PBEsol run on Ca3Pb (Pm-3m), r2SCAN lattice parameters and atomic positions (remark: it has a gap, or nearly one, in some functional, so may be no metal; the lattice has imaginary phonons at 295 K in one or more functionals) finished: ρ₀λ product (constant mean free path approximation) = 101 ×10⁻¹⁶ Ω m²
PBEsol run on CaCdPb (P-62m), r2SCAN lattice parameters and atomic positions finished: resistivity–mean free path product for transport along a, constant-λ approximation = 40.9 ×10⁻¹⁶ Ω m², c-axis ρ₀λ figure of merit in the constant-mean-free-path approximation = 45.3 ×10⁻¹⁶ Ω m², ρ×λ figure of merit (constant mean free path, from the isotropic average of the conductivity tensor) = 42.3 ×10⁻¹⁶ Ω m²
PBEsol run on Nb3Se4 (P6_3/m), r2SCAN lattice parameters and atomic positions finished: resistivity–mean free path product for transport along a, constant-λ approximation = 207 ×10⁻¹⁶ Ω m², c-axis ρ₀λ figure of merit in the constant-mean-free-path approximation = 18.5 ×10⁻¹⁶ Ω m², ρ×λ figure of merit (constant mean free path, from the isotropic average of the conductivity tensor) = 47.0 ×10⁻¹⁶ Ω m²
PBEsol run on Cu3Au-type Pt3Zr, r2SCAN lattice parameters and atomic positions finished: ρ₀λ product (constant mean free path approximation) = 61.1 ×10⁻¹⁶ Ω m²
r2SCAN run on gallium (Ga) (Cmcm), relaxed using the r2SCAN functional, a the shortest axis and b the longest (remark: the lattice has imaginary phonons at 295 K in one or more functionals) finished: resistivity–mean free path product for transport along a, constant-λ approximation = 8.35 ×10⁻¹⁶ Ω m², (ρ₀λ)_b, constant mean free path = 8.19 ×10⁻¹⁶ Ω m², c-axis ρ₀λ figure of merit in the constant-mean-free-path approximation = 5.65 ×10⁻¹⁶ Ω m², ρ×λ figure of merit (constant mean free path, from the isotropic average of the conductivity tensor) = 7.16 ×10⁻¹⁶ Ω m²
PBEsol run on Ca5Pb3 (P6_3/mcm), r2SCAN lattice parameters and atomic positions finished: resistivity–mean free path product for transport along a, constant-λ approximation = 65.3 ×10⁻¹⁶ Ω m², c-axis ρ₀λ figure of merit in the constant-mean-free-path approximation = 18.0 ×10⁻¹⁶ Ω m², ρ×λ figure of merit (constant mean free path, from the isotropic average of the conductivity tensor) = 34.8 ×10⁻¹⁶ Ω m²
HSE06 run on HSi3Y5 (P6_3/mcm), r2SCAN lattice parameters and atomic positions (remark: a lower, magnetic state may exist) finished: resistivity–mean free path product for transport along a, constant-λ approximation = 54.3 ×10⁻¹⁶ Ω m², c-axis ρ₀λ figure of merit in the constant-mean-free-path approximation = 21.8 ×10⁻¹⁶ Ω m², ρ×λ figure of merit (constant mean free path, from the isotropic average of the conductivity tensor) = 36.2 ×10⁻¹⁶ Ω m²
r2SCAN run on CaGaSn (P6_3/mmc), r2SCAN lattice parameters and atomic positions finished: resistivity–mean free path product for transport along a, constant-λ approximation = 110 ×10⁻¹⁶ Ω m², c-axis ρ₀λ figure of merit in the constant-mean-free-path approximation = 83.3 ×10⁻¹⁶ Ω m², ρ×λ figure of merit (constant mean free path, from the isotropic average of the conductivity tensor) = 99.3 ×10⁻¹⁶ Ω m²
HSE06 run on AuLa2 (Pnma), structure optimized with r2SCAN, axes chosen so that c > a > b finished: resistivity–mean free path product for transport along a, constant-λ approximation = 18.2 ×10⁻¹⁶ Ω m², (ρ₀λ)_b, constant mean free path = 16.2 ×10⁻¹⁶ Ω m², c-axis ρ₀λ figure of merit in the constant-mean-free-path approximation = 37.8 ×10⁻¹⁶ Ω m², ρ×λ figure of merit (constant mean free path, from the isotropic average of the conductivity tensor) = 20.9 ×10⁻¹⁶ Ω m²
LAK run on L12 ScGa3 (Pm-3m), r2SCAN structure finished: ρ₀λ product (constant mean free path approximation) = 9.78 ×10⁻¹⁶ Ω m²
LAK run on CaCdGe (P-62m), r2SCAN structure (remark: its Fermi surface is small, so slight doping could change this greatly) finished: resistivity–mean free path product for transport along a, constant-λ approximation = 739 ×10⁻¹⁶ Ω m², c-axis ρ₀λ figure of merit in the constant-mean-free-path approximation = 518 ×10⁻¹⁶ Ω m², ρ×λ figure of merit (constant mean free path, from the isotropic average of the conductivity tensor) = 647 ×10⁻¹⁶ Ω m²
r2SCAN + SOC run on AgLi2Sn (Fm-3m), r2SCAN lattice parameters and atomic positions (remark: the lattice has imaginary phonons at 295 K in one or more functionals) finished: ρ₀λ product (constant mean free path approximation) = 10.7 ×10⁻¹⁶ Ω m²
r2SCAN run on AgLi2Pb (F-43m), r2SCAN lattice parameters and atomic positions finished: ρ₀λ product (constant mean free path approximation) = 12.9 ×10⁻¹⁶ Ω m²
r2SCAN run on Ni3Sn (P63/mmc), r2SCAN structure finished: resistivity–mean free path product for transport along a, constant-λ approximation = 19.5 ×10⁻¹⁶ Ω m², c-axis ρ₀λ figure of merit in the constant-mean-free-path approximation = 7.46 ×10⁻¹⁶ Ω m², ρ×λ figure of merit (constant mean free path, from the isotropic average of the conductivity tensor) = 12.7 ×10⁻¹⁶ Ω m²
HSE06 run on Y2Rh3Ge (R-3m) (remark: not checked against measurements) finished: resistivity–mean free path product for transport along a, constant-λ approximation = 20.8 ×10⁻¹⁶ Ω m², c-axis ρ₀λ figure of merit in the constant-mean-free-path approximation = 8.26 ×10⁻¹⁶ Ω m², directionally averaged resistivity–mean free path product, constant-λ approximation = 13.8 ×10⁻¹⁶ Ω m²
r2SCAN run on AlCLa3 (Pm-3m), r2SCAN lattice parameters and atomic positions finished: ρ₀λ product (constant mean free path approximation) = 31.9 ×10⁻¹⁶ Ω m²